Simulation summary

crystal & space group & method & width of the clear window above the lowest plasmon [eV] & width of the hyperbolic range of photon energy [eV] & chroma C* & lightness L* & redness a* & yellowness b* \\
\hline
Na4Li8Sn3Sb & Pm-3m & r2SCAN & 0.67 & 0.00 & 29 & 44 & -6 & -29 \\